According to PBEsol+DMFT, zinc on the copper site in Cu2LuO4 [I41/a] (1 of 8 replaced) (remark: doubtful: the cells may differ in a second way, such as a distortion that only some of them made, so their differences needn't come from the stated change) has a largest paramagnetic-state d-shell local moment at long times of 0.528 μB.
At the PBEsol level, lead on the gallium site (5-fold site) in AgGa3Sr2Zn4 [C222] (1 of 9 replaced) shows a lattice parameter a of 6.222 angstrom, a lattice constant b of 6.204 angstrom, a lattice parameter c of 10.60 angstrom, a mean distance between the dopant and its 5 nearest neighbours of 2.793 angstrom and a ΔV_atom/V_atom of 2.273 %.
According to LDA, indium on the zinc site (site 4 of 4) in Hg2STe5Zn4 [P1] (1 of 12 replaced) (remark: doubtful: it includes the strain energy of another functional's geometry) has a substitution energy of 0.87 eV.
According to PBEsol, F27SSr8Zn6 [P-6] has a maximum site-projected spin moment of 0.545 μB.
At the PBEsol level, CaFeGe2Mn [I-4m2] shows a volume per atom of 16.2 A^3/atom.
At the r²SCAN level, F4MgMn [P21/c] shows a maximum site-projected spin moment of 4.399 μB.
According to HSE06, a neutral missing selenium atom (next to 1 Ca and 5 La) in CaLa3Se4 [Cmmm] (32-atom supercell, elemental reference states) (remark: doubtful: it includes the strain energy of another functional's geometry) has a formation energy E_f of 4.68 eV.
At the r2SCAN+D3(BJ)-ATM level, a neutral Sr vacancy in SrMgRh4 [F-43m] (24-atom cell, from the pure elements) shows a formation energy E_f of 2.76 eV.
At the PBEsol level, Mn3FeCo4 [Pmm2] shows a theoretical density of 9.429 g/cm3, an average nearest-neighbor distance of 2.392 angstrom, a lattice parameter a of 2.432 angstrom, a lattice constant b of 3.882 angstrom, a lattice parameter c of 8.515 angstrom and a mean nearest-neighbour (NN) distance of iron for a coordination number of 12 of 2.428 angstrom.
According to r²SCAN, neutral antisite tin on the bismuth sublattice in Ag2Au2BiSn [I4mm] (30 atoms per supercell) has a mean radial displacement of the defect's first coordination shell (positive outward) of -0.054 angstrom and a largest displacement of a host atom of 0.107 angstrom.
According to HSE06, Pb3Sn3SSe5 [P3m1] has a calculated maximum gap around the Fermi energy of 0.403 eV and a calculated energy gap between occupied and unoccupied states of 0.403 eV.
At the r²SCAN level, cobalt on the cadmium site in wurtz-stannite Ag2CdS4Si (1 of 4 replaced) shows a net μ_spin per cell of 3 μB and a maximum site-projected spin moment of 2.407 μB.
At the r²SCAN level, BiO6PbSb [P312] shows a m_e* of 0.46 m₀.
According to LDA, Nb [Im-3m] has a DOS within ~0.4 eV of E_F of 1.381 states/eV per atom.
According to HSE03, a (111) film of EuPd3 (about 7 Å thick, with Sc for the outermost Eu) has a vacuum work function of 4.46 eV.
According to r²SCAN, aluminum on the gallium site (8-fold site) in Ga3La2Pt4Y [C222] (1 of 9 replaced) (remark: doubtful) has a substitution energy of 0.00 eV.
According to HSE06, Ag3PTe4 [Pmn21] has a heat of formation of -0.07 eV per atom.
At the r²SCAN level, the (110) In5NiPd4 surface [P4/mmm] (film 9.1 angstroms in thickness) shows a calculated bandgap of 0.00 eV.
According to r²SCAN, the (110) Fe5Ni2PdPt2 surface [Pmmm] (film 8.5 angstroms in thickness) has a DOS within ~0.2 eV of E_F of 0.657 states/eV per atom and a maximum site-projected spin moment of 3.317 μB.
At the r²SCAN level, Ti2Pd2AlSb [I-42d] shows a lattice parameter a of 6.078 angstrom, a lattice parameter c of 12.15 angstrom, a theoretical density of 6.769 g/cm3, an average nearest-neighbor distance of 2.581 angstrom and a closest atom–atom distance of 2.555 angstrom.
According to GW (G₀W₀@r2SCAN), B6CNa [Amm2] has a calculated bandgap of 2.78 eV.
According to GAM, a neutral Ga vacancy (next to 4 Sb) in In5Ga2AsSb6 [Cm] (42-atom cell, from the pure elements) (remark: doubtful: it includes the strain energy of another functional's geometry) has a formation energy E_f of 1.93 eV.
According to r²SCAN, tungsten on the scandium site in N4Sc4Ti [I4/m] (1 of 16 replaced) has a substitution energy of 2.91 eV.
At the DSH level, cadmoselite (CdSe) shows a calculated maximum gap around the Fermi energy of 1.759 eV and a calculated energy gap between occupied and unoccupied states of 1.759 eV. In the lab, it shows a band gap of 1.75 eV (wurtzite, 298 K).
At the HSE06 level, a neutral scandium self-interstitial in N2Sc4Se3 [C2/m] (27 atoms per supercell) shows a calculated maximum gap around the Fermi energy of 1.637 eV and a calculated energy gap between occupied and unoccupied states of 0.000 eV.
At the HSE06 level, palladium on the vanadium site in A15 PtV3 (1 of 24 replaced) shows a DOS within ~0.4 eV of E_F of 0.721 states/eV per atom.
At the r2SCAN+D3(BJ)-ATM level, a neutral missing magnesium atom (site 1 of 3) in CdMg3Se6Zn2 [Cm] (36-atom supercell, elemental reference states) shows a formation energy E_f of 5.51 eV.
According to PBEsol, neutral antisite cobalt on the titanium sublattice (site 2 of 2) in ordered TiCoNiGa0.5Al0.5 [P-4m2] (32 atoms per supercell) has a DOS within ~0.4 eV of E_F of 0.866 states/eV per atom, a DOS spin polarization near E_F of -13.01 %, a net μ_spin per cell of 4.02 μB and a maximum site-projected spin moment of 1.214 μB.
At the r²SCAN level, a neutral missing ytterbium atom in cubic Laves phase Pt2Yb (24 atoms per supercell) shows a mean radial displacement of the defect's first coordination shell (positive outward) of -0.047 angstrom and a largest displacement of a host atom of 0.357 angstrom.
According to r2SCAN0, phosphorus on the selenium site (site 2 of 2) in ordered BaS0.2Se0.8 [Immm] (1 of 20 replaced) has a calculated energy gap between occupied and unoccupied states of 2.378 eV, a net μ_spin per cell of 1 μB and a maximum site-projected spin moment of 0.329 μB.
At the r2SCAN+D3(BJ)-ATM level, the (110) Nb4Ru5Zn surface [P4/mmm] (film 4.4 angstroms in thickness) shows a calculated bandgap of 0.00 eV.
According to r2SCAN+rVV10, MgAgCuIn [F-43m] has a DOS within ~0.4 eV of E_F of 0.219 states/eV per atom.